Simulation summary

compound, space group, functional, volume per atom [Å³ per atom]
WAl5, P6322, DFT (PBE), 15.5